Calculated properties

CHGNet 0.3.0 (machine-learned potential) predicts that lithium copper indium telluride (LiCuIn2Te4) in I-4, no. 82 has an energy of mixing from CuInTe2 and LiInTe2 in the I-42d structure of 0.029 meV/atom.